Within derived from G0W0 with the Bethe-Salpeter equation (from r2SCAN), CaHSBr (P63mc) is found to have a calculated absolute difference between the optical band gap and 3.9 eV of 1.84 eV.
potassium zirconium tungsten nitride (K2ZrWN4) (I-4) was studied in derived from G0W0 with the Bethe-Salpeter equation (from r2SCAN), where its calculated absolute difference between the optical band gap and 3.9 eV equals 0.60 eV.
Within derived from G0W0 with the Bethe-Salpeter equation (from r2SCAN), cesium peroxide (Immm) is found to have a calculated absolute difference between the optical band gap and 3.9 eV of 0.79 eV.
Within derived from G0W0 with the Bethe-Salpeter equation (from r2SCAN), rubidium sodium oxide (RbNaO) (P4/nmm) is found to have a calculated absolute difference between the optical band gap and 3.9 eV of 0.31 eV.
Ba4Se3Cl2 (R-3m) was studied in derived from G0W0 with the Bethe-Salpeter equation (from r2SCAN), where its calculated absolute difference between the optical band gap and 3.9 eV equals 0.25 eV.